DFT results

Calculations on the Al$_2$Pd$_5$Pr(101) surface in I4/mmm, #139 with r2SCAN yield a surface energy of 1.5 J/m^2. Calculations on the Nb$_6$GeSb(110) surface in Pm$\bar{3}$, #200 with r2SCAN yield a surface energy of 2.0 J/m^2. With r2SCAN, we obtain for the Rh$_2$PrSi$_2$(103) surface in I4/mmm, #139 a surface energy of 1.5 J/m^2. Calculations on the (0001) surface of SrLa4Ti4O15 in P321 with PBEsol yield a surface energy of 0.8 J/m^2.